| Formula | Symmetry | Theory | Result |
|---|---|---|---|
| F₆RhSr | Fm3̄m, no. 225 | r2SCAN | E_f -2.66 eV/atom |
| GaRu₄V₃ | Pmmm, no. 47 | r2SCAN | volume 13.4 Å^3/atom |
| Al₃CoHf₃Pd₂ | P6̄2m, no. 189 | r2SCAN | zz component of the Al electric-field-gradient tensor in its principal axis system 0.48 ×10²¹ V/m²; EFG asymmetry parameter η at the Al site 0.80; Al NQCC (absolute value) 1.72 MHz; highest pure quadrupole resonance frequency of aluminum 0.469 MHz |
| Au₃Co₂Zr₃ | P6̄2m, no. 189 | r2SCAN | ρλ along the worst axis 20.6 ×10⁻¹⁶ Ω m² |
| Ti6VRh5 | Cmmm | r2SCAN | E_f -0.73 eV/atom |
| RbLu(SeO3)2 | P63mc | r2SCAN | conduction-band effective mass 1.60 m0 |
| Pb2Cu(OH)4Cl2 | P4mm | r²SCAN+U+rVV10 | zz component of the O electric-field-gradient tensor in its principal axis system 10.1 ×10²¹ V/m²; EFG asymmetry parameter η at the O site 0.18; O NQCC (absolute value) 6.27 MHz; highest pure quadrupole resonance frequency of oxygen 1.87 MHz; zz component of the H electric-field-gradient tensor in its principal axis system 4.00 ×10²¹ V/m²; EFG asymmetry parameter η at the H site 0.00 |
| Cs₂GdS₄Tm | P3̄m1, no. 164 | r²SCAN+rVV10 shifted to the HSE06 gap | refractive index perpendicular to the c axis at 589 nm 2.32; refractive index at 589 nm for light polarized along c 2.25 |
| Ga₃Te₃Y₁₀ | P6̄2m, no. 189 | r2SCAN | N(EF) 0.59 per eV per atom |
| Y7AlS5 | Cmcm | r2SCAN | calculated energy gap 0.00 eV |
| K3ScOs2O9 | P-3m1 | r2SCAN | Drude plasma energy ħΩ_p 2.89 eV; Fermi velocity vF (rms) 3.80 ×10⁵ m/s; resistivity–mean free path product (ρλ) 22.8 ×10⁻¹⁶ Ω m²; minimum unscreened plasma frequency 1.36 eV; largest principal value of ωp 3.41 eV; electrical resistivity times electron mean free path (ρ·λ) for transport along the best axis 16.4 ×10⁻¹⁶ Ω m² |
| Ga₆SnTe₁₀ | C2, no. 5 | r²SCAN+rVV10 | average net Bader charge per Ga atom 0.68 e; average net Bader charge per Sn atom 0.71 e; average net Bader charge per Te atom -0.48 e |
| Al₁₁LaNi | C2/m, no. 12 | r2SCAN | stiffness coefficient c44 57.5 GPa; stiffness coefficient c55 38.7 GPa; stiffness coefficient c66 44.9 GPa; stiffness coefficient c15 -1.8 GPa; stiffness coefficient c25 -10.3 GPa; stiffness coefficient c35 3.6 GPa |
| CuSn | Cmcm | r2SCAN | optical reflectivity R at 450 nm 70 %; optical reflectivity R at 550 nm 72 %; optical reflectivity R at 633 nm 75 %; optical reflectivity R at 650 nm 75 % |
| Ni3Si | I4/mmm | r2SCAN | ε″ (interband, 0.5 eV) 53; ε″ (interband, 0.75 eV) 41; ε″ (interband, 1 eV) 38; ε″ (interband, 1.25 eV) 35; ε″ (interband, 1.5 eV) 29; ε″ (interband, 2 eV) 18 |
| B₁₅CaGd₂K₇O₃₀ | R32, no. 155 | r2SCAN | Gd NQCC (absolute value) 130 MHz; highest pure quadrupole resonance frequency of gadolinium 64.9 MHz |